Crystal & Space group & Functional & Computed band gap [eV] \\
\hline
AgCu$_{3}$Nb$_{4}$O$_{12}$ & P1, #1 & AM05 & 0.69 \\